Computed values

Task: estimate the r2SCAN meta-GGA result for thin Ru layer, melted and quenched, on top of an fcc-Ir(111) surface (layer atom density 31 per nm², sample mean (N = 2), simulation cell area 102 Å²) (remark: a learned potential made the layer).
Answer: mean Ir-Ru bond length between added atoms and substrate 2.68 Å